crystal, symmetry, theory, L* (CIELAB colour), CIELAB a*, yellowness (b*), C* value in CIELAB color space
rhombohedral Ag₇Mg₂Ca₃, "R3̄m, No. 166", r2SCAN meta-GGA, 93, -1, 5, 5
tetragonal ZnNi₅Mg₂B₂, "P4/mbm, No. 127", r2SCAN meta-GGA, 81, -4, 9, 10